Computed values

Q: What does r2SCAN+D3(BJ) give for Hf4SnS7Se3 [P3m1]?
A: The directionally averaged hole effective mass (harmonic mean) is 0.337 m₀.

Q: What does r²SCAN give for Cd2Mg6S5Te3 [P3m1] (+0.5% biaxial strain in the (0001) plane)?
A: The directionally averaged hole effective mass (harmonic mean) is 0.385 m₀, the strain energy is 0.311 meV per atom and the average in-plane stress (tensile positive) is 0.432 GPa.

Task: estimate the HSE result for SiO2 [P6322] (-2% uniaxial strain along [1-100]) (remark: doubtful).
Answer: directionally averaged hole effective mass (harmonic mean) 1.608 m₀

Task: estimate the vdW-DF3-opt2 result for C32H26P2O4 [P-1] (remark: doubtful).
Answer: directionally averaged hole effective mass (harmonic mean) 8.687 m₀

Q: What does r²SCAN give for Cs2SiH6 [Fm-3m] (+2% uniaxial strain along [001]) (remark: doubtful)?
A: The directionally averaged hole effective mass (harmonic mean) is 1.941 m₀.

Q: What does rVV10 give for ZnMoO4 [C2/c]?
A: The directionally averaged hole effective mass (harmonic mean) is 1.419 m₀, the arithmetic mean of the Voigt and Reuss shear moduli is 33.92 GPa, the polycrystalline Young's modulus (Hill) is 85.61 GPa and the Voigt-Reuss-Hill Poisson ratio ν_VRH is 0.262.

Q: What does GGA-PBEsol give for InF3 [R-3c] (on the lattice of IrF3) (remark: doubtful)?
A: The directionally averaged hole effective mass (harmonic mean) is 1.943 m₀.

Q: What does mTASK give for a nanosheet of Ge2Bi2Se5 (+1% biaxial strain in its plane)?
A: The directionally averaged hole effective mass (harmonic mean) is 2.116 m₀.

Task: estimate the rev-vdW-DF2 result for S [C2/m].
Answer: directionally averaged hole effective mass (harmonic mean) 0.794 m₀

Task: estimate the OFR2 result for YAlCO [P63mc].
Answer: directionally averaged hole effective mass (harmonic mean) 0.625 m₀ and median ħω of optical transitions 5.362 eV

Task: estimate the HSE06+D3(BJ) result for C18H16N4O2 [P-1] (at 2 GPa) (remark: doubtful).
Answer: directionally averaged hole effective mass (harmonic mean) 3.362 m₀

Task: estimate the r²SCAN result for SrCd2Cl6 [C2/m] (remark: doubtful).
Answer: directionally averaged hole effective mass (harmonic mean) 1.786 m₀

Task: estimate the GGA-PBEsol result for Zn3Al3Si2TaO14 [P321] (remark: doubtful).
Answer: directionally averaged hole effective mass (harmonic mean) 6.452 m₀

Q: What does r2SCAN+D3(BJ) give for n-butane (C4H10) (at 3 GPa) (remark: doubtful)?
A: The directionally averaged hole effective mass (harmonic mean) is 5.729 m₀.

Q: What does GGA-PBEsol give for AuC2N3 [Cmcm] (remark: doubtful)?
A: The directionally averaged hole effective mass (harmonic mean) is 0.716 m₀.

Q: What does r²SCAN give for SnGe4Se3Te2 [I4mm] (+1% biaxial strain in the (110) plane)?
A: The directionally averaged hole effective mass (harmonic mean) is 0.139 m₀, the strain energy is 1.627 meV per atom and the average in-plane stress (tensile positive) is 1.112 GPa.

Task: estimate the WC result for KAuCl4 [P21/c] (remark: doubtful).
Answer: directionally averaged hole effective mass (harmonic mean) 2.945 m₀

Task: estimate the HSE result for SrMnSO6 [P312].
Answer: directionally averaged hole effective mass (harmonic mean) 2.248 m₀, arithmetic mean of the Voigt and Reuss shear moduli 67.72 GPa, polycrystalline Young's modulus (Hill) 173.7 GPa, elastic constant C11 303.0 GPa, elastic constant C12 117.2 GPa and elastic constant C13 61.93 GPa

Q: What does AM05 give for ScKSnS4 [Imma] (remark: doubtful: the gap is so narrow that the bands may be inverted)?
A: The directionally averaged hole effective mass (harmonic mean) is 1.433 m₀.

Task: estimate the GAM result for CaNbNO2 [I4/mcm].
Answer: directionally averaged hole effective mass (harmonic mean) 0.377 m₀

Q: What does r²SCAN give for bromoform (CHBr3) [P63] (at 4 GPa) (remark: doubtful)?
A: The directionally averaged hole effective mass (harmonic mean) is 0.951 m₀.

Task: estimate the HSE result for RbKTiCl6 [I-4] (on the lattice of RbKZrCl6) (remark: doubtful).
Answer: directionally averaged hole effective mass (harmonic mean) 2.630 m₀

Q: What does mBJ give for BaMgAg2P2O8 [P-3] (remark: doubtful)?
A: The directionally averaged hole effective mass (harmonic mean) is 2.157 m₀.

Q: What does r²SCAN give for CaIn2GeO6 [R-3] (remark: doubtful)?
A: The directionally averaged hole effective mass (harmonic mean) is 2.922 m₀.